Computed values

compound & space group & theory & result \\
\hline
Zr$_{3}$Ir$_{2}$In$_{3}$ & P$\bar{6}$2m, #189 & SevenNet-l3i5 (machine-learned potential) & shear modulus (VRH average) 28.56 GPa; Young's modulus (Voigt–Reuss–Hill average) 79.66 GPa; elastic stiffness c11 169.8 GPa; elastic stiffness c12 106.0 GPa; elastic stiffness c13 105.6 GPa; elastic stiffness c33 159.8 GPa \\
Ru5Cu3 & Amm2 & MACE-MPA-0 (machine-learned potential) & shear modulus (VRH average) 83.18 GPa; Young's modulus (Voigt–Reuss–Hill average) 222.1 GPa; Poisson's ratio (Voigt–Reuss–Hill average) 0.335; polycrystalline longitudinal sound velocity 5.512 km/s; v$_{t}$ (polycrystal) 2.746 km/s; θ$_{D}$^el 389.2 K \\
SrPbC$_{4}$N$_{4}$S$_{4}$ & C2, #5 & SevenNet-l3i5 (machine-learned potential) & shear modulus (VRH average) 9.53 GPa; Young's modulus (Voigt–Reuss–Hill average) 25.01 GPa; Poisson's ratio (Voigt–Reuss–Hill average) 0.313; polycrystalline longitudinal sound velocity 3.339 km/s; v$_{t}$ (polycrystal) 1.743 km/s; θ$_{D}$^el 214.1 K \\
BaCa3Zn2 & P4mm & PET-OMat-S (machine-learned potential) & shear modulus (VRH average) 13.72 GPa; Young's modulus (Voigt–Reuss–Hill average) 33.57 GPa; elastic stiffness c11 41.71 GPa; elastic stiffness c12 10.32 GPa; elastic stiffness c13 11.88 GPa; elastic stiffness c33 31.37 GPa \\
SrPbAlTaO$_{6}$ & F$\bar{4}$3m, #216 & vdW-DF2 & shear modulus (VRH average) 89.62 GPa; Young's modulus (Voigt–Reuss–Hill average) 226.8 GPa; maximum zone-centre vibrational frequency of the computational cell 782.3 1/cm; Poisson's ratio (Voigt–Reuss–Hill average) 0.266; polycrystalline longitudinal sound velocity 6.013 km/s; v$_{t}$ (polycrystal) 3.397 km/s \\
Cu$_{3}$Se$_{2}$ & R32, #155 & MACE-MPA-0 (machine-learned potential) & shear modulus (VRH average) 21.22 GPa; Young's modulus (Voigt–Reuss–Hill average) 56.52 GPa; elastic stiffness c11 105.2 GPa; elastic stiffness c12 54.32 GPa; elastic stiffness c13 39.29 GPa; elastic stiffness c33 59.05 GPa \\
Mg$_{3}$RhAl$_{3}$Si$_{2}$ & P$\bar{6}$2m, #189 & PET-OMat-S (machine-learned potential) & shear modulus (VRH average) 39.15 GPa; Young's modulus (Voigt–Reuss–Hill average) 101.5 GPa; elastic stiffness c11 135.3 GPa; elastic stiffness c12 53.07 GPa; elastic stiffness c13 63.67 GPa; elastic stiffness c33 117.8 GPa \\
CsMgAgSe$_{2}$ & Cmme, #67 & PET-OMat-S (machine-learned potential) & shear modulus (VRH average) 7.52 GPa; Young's modulus (Voigt–Reuss–Hill average) 19.61 GPa; maximum zone-centre vibrational frequency of the computational cell 321.0 1/cm; Poisson's ratio (Voigt–Reuss–Hill average) 0.304; polycrystalline longitudinal sound velocity 2.453 km/s; v$_{t}$ (polycrystal) 1.301 km/s \\
IrPdGeSi & Pmn2$_{1}$, #31 & PET-OMat-S (machine-learned potential) & shear modulus (VRH average) 72.71 GPa; Young's modulus (Voigt–Reuss–Hill average) 190.6 GPa; Poisson's ratio (Voigt–Reuss–Hill average) 0.310; polycrystalline longitudinal sound velocity 4.977 km/s; v$_{t}$ (polycrystal) 2.610 km/s; θ$_{D}$^el 348.3 K \\
Ti$_{2}$Zn$_{2}$InGa & P$\bar{6}$m2, #187 & PET-OMAD-S (machine-learned potential) & shear modulus (VRH average) 62.11 GPa; Young's modulus (Voigt–Reuss–Hill average) 156.4 GPa; elastic stiffness c11 197.5 GPa; elastic stiffness c12 91.12 GPa; elastic stiffness c13 59.47 GPa; elastic stiffness c33 167.8 GPa \\
Sc$_{2}$In$_{2}$AlN$_{5}$ & R$\bar{3}$m, #166 & PET-OMat-S+D3(BJ) (machine-learned potential) & shear modulus (VRH average) 116.2 GPa; Young's modulus (Voigt–Reuss–Hill average) 291.7 GPa; elastic stiffness c11 376.1 GPa; elastic stiffness c12 132.1 GPa; elastic stiffness c13 93.53 GPa; elastic stiffness c33 395.3 GPa \\
Ga$_{5}$In$_{3}$N$_{8}$ & P3m1, #156 & PET-OMAD-S (machine-learned potential) & shear modulus (VRH average) 72.69 GPa; Young's modulus (Voigt–Reuss–Hill average) 188.6 GPa; elastic stiffness c11 254.5 GPa; elastic stiffness c12 107.9 GPa; elastic stiffness c13 89.55 GPa; elastic stiffness c33 317.9 GPa \\
Cd$_{2}$ZnS$_{2}$Te & P3m1, #156 & PBEsol & shear modulus (VRH average) 17.79 GPa; Young's modulus (Voigt–Reuss–Hill average) 48.12 GPa; elastic stiffness c11 77.95 GPa; elastic stiffness c12 39.24 GPa; elastic stiffness c13 38.91 GPa; elastic stiffness c33 100.5 GPa \\
Ti$_{2}$AgAl$_{3}$ & P3m1, #156 & PET-OMat-S (machine-learned potential) & shear modulus (VRH average) 32.00 GPa; Young's modulus (Voigt–Reuss–Hill average) 86.00 GPa; elastic stiffness c11 132.7 GPa; elastic stiffness c12 77.87 GPa; elastic stiffness c13 51.07 GPa; elastic stiffness c33 205.0 GPa \\
ScZnAlO$_{4}$ & R3m, #160 & PBEsol & shear modulus (VRH average) 70.51 GPa; Young's modulus (Voigt–Reuss–Hill average) 187.7 GPa; elastic stiffness c11 284.4 GPa; elastic stiffness c12 138.3 GPa; elastic stiffness c13 130.1 GPa \\
Zr2InAl & P4/mmm & PET-OMAD-S (machine-learned potential) & shear modulus (VRH average) 55.44 GPa; Young's modulus (Voigt–Reuss–Hill average) 141.1 GPa; elastic stiffness c11 164.9 GPa; elastic stiffness c12 69.96 GPa; elastic stiffness c13 75.38 GPa; elastic stiffness c33 159.7 GPa \\
AgCuIn2Te4 & I-42m & PBEsol & shear modulus (VRH average) 17.06 GPa; Young's modulus (Voigt–Reuss–Hill average) 45.74 GPa; elastic stiffness c11 62.04 GPa; elastic stiffness c12 40.97 GPa; elastic stiffness c13 40.84 GPa; elastic stiffness c33 61.38 GPa \\
LiTiPdIn & F-43m & PET-OMAD-S (machine-learned potential) & shear modulus (VRH average) 44.81 GPa; Young's modulus (Voigt–Reuss–Hill average) 118.4 GPa; elastic stiffness c11 139.2 GPa; elastic stiffness c12 95.69 GPa; elastic stiffness c44 72.33 GPa; Poisson's ratio (Voigt–Reuss–Hill average) 0.321 \\
RhCu2Al & P4mm & PET-OMat-S (machine-learned potential) & shear modulus (VRH average) 59.45 GPa; Young's modulus (Voigt–Reuss–Hill average) 158.3 GPa; Poisson's ratio (Voigt–Reuss–Hill average) 0.332 \\
ScTa$_{3}$Nb$_{4}$ & P4/mmm, #123 & PET-OMat-S (machine-learned potential) & shear modulus (VRH average) 17.85 GPa; Young's modulus (Voigt–Reuss–Hill average) 51.41 GPa; elastic stiffness c11 170.1 GPa; elastic stiffness c12 138.0 GPa; elastic stiffness c13 126.2 GPa; elastic stiffness c33 173.1 GPa \\
Sn$_{2}$GeSi$_{5}$ & Pmm2, #25 & PBEsol & shear modulus (VRH average) 45.09 GPa; Young's modulus (Voigt–Reuss–Hill average) 112.2 GPa; Poisson's ratio (Voigt–Reuss–Hill average) 0.244; Vickers hardness H$_{V}$ from an empirical formula 6.808 GPa; polycrystalline longitudinal sound velocity 5.793 km/s; v$_{t}$ (polycrystal) 3.370 km/s \\
SrCd$_{3}$Ga & I4mm, #107 & MACE-MPA-0 (machine-learned potential) & shear modulus (VRH average) 16.84 GPa; Young's modulus (Voigt–Reuss–Hill average) 43.90 GPa; elastic stiffness c11 53.18 GPa; elastic stiffness c12 22.44 GPa; elastic stiffness c13 31.75 GPa; elastic stiffness c33 60.02 GPa \\
Mg$_{2}$Y$_{2}$Cu$_{2}$As$_{3}$P & Cm, #8 & PBEsol & shear modulus (VRH average) 44.53 GPa; Young's modulus (Voigt–Reuss–Hill average) 112.4 GPa; maximum zone-centre vibrational frequency of the computational cell 342.7 1/cm; enthalpy of mixing ΔH$_{mix}$ from the P3m1 end members MgYCuP$_{2}$ and MgYCuAs$_{2}$ 9.382 meV per atom; Poisson's ratio (Voigt–Reuss–Hill average) 0.262; polycrystalline longitudinal sound velocity 5.172 km/s \\
FrBrCl & C2/m, #12 & PBEsol & shear modulus (VRH average) 4.83 GPa; Young's modulus (Voigt–Reuss–Hill average) 12.37 GPa; Poisson's ratio (Voigt–Reuss–Hill average) 0.281; polycrystalline longitudinal sound velocity 1.880 km/s; v$_{t}$ (polycrystal) 1.038 km/s \\